Simulation summary

[LAK on r2SCAN geometries] amorphous InGaZnO4, Zn atom (neighbours O at 1.85, 1.93, 2.00 and 2.11 Å; nearest metal Ga at 2.74 Å; 2.32 Å from the defect) at interstitial H (charge +1; as a hydroxyl; nearest metals Zn at 2.3 Å, In at 2.5 Å, In at 2.6 Å, Ga at 2.8 Å and Zn at 3.0 Å) (remark: such values missed their lab check; a learned potential made the glass; the sign means little, as η is near 1): electric quadrupole interaction constant C_Q(⁶⁷Zn) = 32.1 MHz, EFG asymmetry parameter η = 0.96